When Ra<sub>4</sub>Hg (I4/m, no. 87) is calculated with DFT-r2SCAN, the total magnetic moment per atom is 0.00 Bohr magnetons per atom. When TlPb<sub>3</sub>S<sub>4</sub> (Cmmm, no. 65) is calculated with DFT-r2SCAN, the total magnetic moment per atom is 0.00 Bohr magnetons per atom. We ran r2SCAN+rVV10 on Na2AuSbTe4 (I-42m) and found that its total magnetic moment per atom is 0.00 Bohr magnetons per atom. We ran r2SCAN+rVV10 on Na<sub>5</sub>(CN<sub>2</sub>)<sub>2</sub>(N<sub>3</sub>) (I4/mmm, no. 139) and found that its total magnetic moment per atom is 0.00 Bohr magnetons per atom. We ran r2SCAN+rVV10 on ternary skutterudite Rh<sub>2</sub>Ge<sub>3</sub>Se<sub>3</sub> and found that its total magnetic moment per atom is 0.00 Bohr magnetons per atom. We ran DFT-PBEsol on La<sub>6</sub>CuZn (P4/mmm, no. 123) and found that its total magnetic moment per atom is 0.00 Bohr magnetons per atom. When CaYH4 (P4/mmm) is calculated with DFT-r2SCAN, the total magnetic moment per atom is 0.00 Bohr magnetons per atom. We ran r2SCAN+D4 on YGeTe<sub>4</sub> (Cmcm, no. 63) and found that its total magnetic moment per atom is 0.00 Bohr magnetons per atom.